Simulation summary

In<sub>3</sub>GaSb<sub>2</sub>As<sub>2</sub> [Cm]; PBEsol; bulk modulus 50 GPa
Cs<sub>6</sub>B<sub>2</sub>SO<sub>5</sub> [Pm]; MACE-MPA-0 (machine-learned potential); bulk modulus 10 GPa
SnGeSi<sub>2</sub>O<sub>8</sub> [Immm]; r²SCAN; bulk modulus 268 GPa
Cu<sub>4</sub>LiI<sub>5</sub> [R-3m]; GFN1-xTB (tight binding); bulk modulus 61 GPa
Lu<sub>3</sub>TlC [Pm-3m]; PBEsol; bulk modulus 93 GPa
ZnSiPSb [I2<sub>1</sub>2<sub>1</sub>2<sub>1</sub>]; PBEsol; bulk modulus 70 GPa
KNaLi<sub>2</sub>Be<sub>4</sub>Sb<sub>4</sub> [C2/m]; PBEsol; bulk modulus 38 GPa
K3Rh3Te5Se [Cm]; PBEsol; bulk modulus 46 GPa
Mg<sub>2</sub>SiSe<sub>4</sub> [Fd-3m]; SevenNet-0 (machine-learned potential); bulk modulus 67 GPa
TaWMoSi<sub>6</sub> [Fmm2]; PET-MAD-S 1.6 (machine-learned potential); bulk modulus 179 GPa
Rb<sub>2</sub>NaRhI<sub>6</sub> [P-3m1]; PET-MAD-S 1.6 (machine-learned potential); bulk modulus 9 GPa
In4Co4BiSb3 [P-43m]; MACE-MPA-0 (machine-learned potential); bulk modulus 72 GPa
VRh<sub>2</sub>Ir [Ama2]; PBEsol; bulk modulus 310 GPa
ScZnIn [F-43m]; HSE12s; bulk modulus 69 GPa
Mg<sub>3</sub>CdZn<sub>2</sub>S<sub>6</sub> [P3m1]; PET-MAD-S 1.6+D3(BJ) (machine-learned potential); bulk modulus 65 GPa
MgScMoO<sub>4</sub> [Imma]; SevenNet-0 (machine-learned potential) (remark: doubtful: it relaxed to a cell whose proportions differ from the given one's by over 8%); bulk modulus 124 GPa